{"compound": "thermal (non-plasma) ALD of Ni on Ni(111), a NiCp2 half-cycle followed by an O3 half-cycle", "system": "doses: 10 Pa for 2 s then 100 Pa for 10 s, with 5 s purges", "method": "a mean-field microkinetic model on rev-vdW-DF2 (worse than guessing on published processes)", "remark": "this model missed its lab check; the growth of metal is probably false, as such processes give oxides; may miss an oxide, with no Hubbard U; the model has no sink for the precursor's carbon, so any that stays limits growth; saturation is unsure, as dense layers rebuild the surface; the precursor may go on decomposing, so the real window may end far lower; the film may be impure; the window has gaps", "low-temperature edge of the ALD window for temperatures scanned from 50 to 400 °C [°C]": 50}
{"compound": "two-step (AB) thermal ALD of W on single-crystal W(110), A = W(CH3)6, B = O3", "system": "doses: 10 Pa for 2 s then 100 Pa for 10 s, with 5 s purges", "method": "a mean-field microkinetic model on rev-vdW-DF2 (worse than guessing on published processes)", "remark": "this model missed its lab check; the growth of metal is probably false, as such processes give oxides; the model has no sink for the precursor's carbon, so any that stays limits growth; saturation is unsure, as dense layers rebuild the surface; rests on which adsorbates are assumed to crowd each other; the precursor may go on decomposing, so the real window may end far lower; the film may be impure", "low-temperature edge of the ALD window for temperatures scanned from 50 to 400 °C [°C]": 175}
{"compound": "thermal ALD of Rh on Rh(100) from Rh(EtCp)(chd), then H2O", "system": "doses: 10 Pa for 2 s then 100 Pa for 10 s, with 5 s purges, chd: 1,3-cyclohexadiene", "method": "a mean-field microkinetic model on r²SCAN+rVV10//rev-vdW-DF2 (worse than guessing on published processes)", "remark": "this model missed its lab check; the model has no sink for the precursor's carbon, so any that stays limits growth; saturation is unsure, as dense layers rebuild the surface", "low-temperature edge of the ALD window for temperatures scanned from 50 to 400 °C [°C]": 275}
{"compound": "two-step thermal ALD recipe for Ru on Ru(10-11) (Ru(η4-C4H6)(PhEt) → NH3)", "system": "doses: 10 Pa for 2 s then 100 Pa for 10 s, with 5 s purges, PhEt: ethylbenzene", "method": "a mean-field microkinetic model on RPBE//rev-vdW-DF2 (worse than guessing on published processes)", "remark": "this model missed its lab check; the precursor already loosens a ligand as it lands; the model has no sink for the precursor's carbon, so any that stays limits growth", "low-temperature edge of the ALD window for temperatures scanned from 50 to 400 °C [°C]": 350}